First-principles data

| Formula | Space group | Method | Result |
|---|---|---|---|
| Br₅LiRbU | C2/c | r²SCAN+U | electron DOS mass m_de 2.4 mₑ; effective density of states in the conduction band at 300 K 9.4e+19 per cm³; splitting between the lowest CB and the next like-spin CB 0.00 eV; absolute energy difference between the majority- and minority-spin conduction band edges 0.52 eV; effective mass of a hole (m*_h) 23 mₑ; density of states effective mass of holes 9.5 mₑ |
| C₃H₅NO₂SZn | P2₁2₁2₁ | r²SCAN+rVV10 | electron DOS mass m_de 3.2 mₑ; effective density of states in the conduction band at 300 K 1.4e+20 per cm³; spacing of the two lowest CBs 0.00 eV; effective mass of a hole (m*_h) 2.4 mₑ; density of states effective mass of holes 2.3 mₑ; VB effective density of states at 300 K 8.5e+19 per cm³ |